Within r2SCAN+rVV10, the reaction O-H* + HfCp(OMe)3 → O-Hf(C5H5)(OMe)2* + MeOH (HfCp(OMe)3 = (cyclopentadienyl)trimethoxohafnium) at a full inhibitor layer of acetic acid (bound by AcOH + OH* → C2H3O2* + H2O; 6.7 per nm²), less one molecule per cell, on a-HfO$_2$ (6.7 OH/nm²) (1.19 nm² surface unit cell) (remark: a spectator ligand has slipped on or left its metal; an unconfirmed saddle; one patch of a glass that a learned potential made; other bonds change too) is found to have a Bader partial charge on the reacting H atom in the transition-state structure of 0.64 e and a Bader partial charge on the reacting Hf atom in the transition-state structure of 2.65 e.